{"compound": "Hf1 N1 Ti2", "space_group": "No. 65", "system": "neutral point defect V_N", "method": "DFT-r2SCAN", "net magnetic moment of the vacancy supercell relative to the pristine supercell [μB]": 0.00}